First-principles data

MnZn₄ [Im-3m] | PBEsol (remark: not the ground state) | net magnetization: 0.00 μ_B/atom
CrAgTe₄ [P2/m] | LDA (remark: not the ground state) | net magnetization: 0.44 μ_B/atom
Mn2As2O7 [C2/m] | TASK (remark: not the ground state) | net magnetization: 0.91 μ_B/atom
Sc2MnAuC [P4/mmm], at 4 GPa | HSE06 (remark: not the ground state) | net magnetization: 0.66 μ_B/atom